First-principles data

Task: estimate the PBEsol on r²SCAN+rVV10 geometries result for a shorted capacitor of polar (Pca21) Hf0.5Zr0.5O2 (111) between Ru(0001) electrodes (6 cation planes thick, ordered alloy, hcp Ru strained to fit the film, abrupt single-domain model, polarization counted from cubic fluorite, with Mo in place of all the outermost cations and 1 O added for each outermost cation at its top interface, polarized away from the top interface) (remark: the same calculation in HSE06 missed its lab check).
Answer: electron barrier (interface that the polarization points away from) 2.17 eV, electron barrier (interface that the polarization points toward) 1.82 eV, hole barrier (interface that the polarization points away from) 1.86 eV and hole barrier (interface that the polarization points toward) 2.21 eV

Q: What does r2SCAN meta-GGA give for Ga on W's site in amorphous W4N (mean over sites) (remark: not checked against measurements; a learned potential made the glass)?
A: The substitution energy (against bulk Ga and bulk W) is 0.03 eV.

Task: estimate the HSE06 (relaxed in HSE06) result for oxygen vacancy in amorphous In–Al–Zn–O (In:Al:Zn = 3:1:2) (mean over sites, Fermi level at the conduction band minimum, against ½O2) (remark: a learned potential made the glass; not checked against measurements; some of its traps are shallow in r2SCAN, and may ionise in a larger cell).
Answer: formation energy (charge 0) 3.58 eV

Task: estimate the HSE06 hybrid DFT result for the point defect Sb_In in cubic InP (F-43m, no. 216) (in its lowest form at each charge).
Answer: isotropic principal value of the elastic dipole (positive if it expands the crystal) (charge +1, Fermi level at the valence band top) 3.6 eV

Q: What does r²SCAN on HSE06 geometries give for a nearest-neighbor B_C–Be_Si pair in 4H-SiC (4H polytype, charge -2, spin 1/2, on the hexagonal site of Si and the quasi-cubic site of C, about Cs symmetry, nucleus: C with 4 Si at 1.88 to 1.91 Å, 3.08 Å from the atom with the most spin) (remark: in a test radical the isotropic part was over 25% off the all-electron value)?
A: The isotropic ¹³C hyperfine coupling a is 17.4 MHz and the axial ¹³C hyperfine coupling b (A∥ = a + 2b) is 2.96 MHz.

Q: What does ωB97M-V/SMD//B3LYP-D4 give for Si–N bond cleavage in SiF3-NHSiF3 (silicon nitride cluster model) via acid hydrolysis with aqueous H3O⁺ (3 further explicit waters, etchant at 1 mol/L, associative path) (remark: this method missed its lab check; probably too high, as the hydronium must stay beside the bond)?
A: The electronic energy of the third intermediate relative to the separated reactants (adduct) is -53.6 kJ/mol, the electronic energy of the fourth transition state relative to the separated reactants (Si-N breaks) is -45.4 kJ/mol and the electronic energy of the product complex relative to the separated reactants is -55.6 kJ/mol.

Q: What does B3LYP-D4/C-PCM give for the initial intermediate in aqueous-phase Mo–O bond breaking by H3PO4 in the MoO2(OH)–OMoO2OH cluster model of MoO3 (4 further explicit waters, etchant at 1 mol/L, a path on which the metal first binds the new group; at this point: with the bond whole and a new group other than water on the metal)?
A: The Mo-O distance (bond to the leaving group) is 1.943 Å.

Q: What does LAK on r²SCAN geometries give for an O atom (bonded to 1 In and 2 Ga; 2.45 Å from the defect) at interstitial H (charge -1; as H on metal; nearest metals In at 1.8 Å, In at 2.0 Å, Ga at 2.7 Å, Ga at 2.9 Å and Ga at 3.0 Å) in amorphous In-Ga oxide (In:Ga = 1:2) (remark: such values missed their lab check; a learned potential made the glass; usually not the lowest form at this charge; the sign means little, as η is near 1)?
A: The quadrupole coupling C_Q of ¹⁷O is -3.99 MHz.

Q: What does harmonic transition-state theory on optB88-vdW//rev-vdW-DF2 give for adsorbed Al(CH3)3I → adsorbed Al(CH3)3 + adsorbed I on θ-CuAl2(101) with Al/Cu termination (remark: the same calculation in rev-vdW-DF2 missed its lab check on barriers; only an estimate, as no saddle converged)?
A: The log10 of the forward rate constant in s⁻¹ (200 °C) is 12.0, the log10 of the forward rate constant in s⁻¹ (300 °C) is 12.1, the log10 of the forward rate constant in s⁻¹ (400 °C) is 12.2 and the log10 of the backward rate constant in s⁻¹ (300 °C, per site at unit coverages) is 9.7.

Q: What does ωB97M-V//r²SCAN+rVV10 give for AlMe2(OiPr) adsorbed on aminated monoclinic HfO2(001), with 3.8 bridging NH2 and 3.8 bridging OH per nm² (coverage 0.95 per nm², intact) (remark: not checked against measurements; counts from the monomer, though the vapour can be largely dimers; the surface is metastable, as it has a lower form)?
A: The adsorption energy (negative if bound) is -2.57 eV.

Task: estimate the B3LYP-D4/C-PCM result for the OH⁻ cleavage TS of the Ti-O bond of the TiO2 cluster model Ti(OH)3-OTi(OH)3 in aqueous solution (1 further explicit water, etchant at 1 mol/L, hydrolysis; at this point: Ti-O breaks).
Answer: Ti-O distance (bond to the leaving group) 2.826 Å and magnitude of the imaginary frequency 95 cm-1

Q: What does HSE06 on r²SCAN geometries give for a Ga atom (bonded to 4 O at 1.78 to 1.90 Å) in amorphous Ga-Zn oxide (Ga:Zn = 5:1) (defect-free, quenched sample 3) (remark: such values missed their lab check; a learned potential made the glass)?
A: The quadrupole coupling C_Q of ⁷¹Ga is -23.4 MHz.